At the LDA level, ordered RhZn0.5Mg0.5 (#123) shows a formation energy per atom of -0.42 eV atom⁻¹.

At the PBEsol level, Li2In2TeSe3 (#5) shows a V/N of 27.3 Å³ per atom.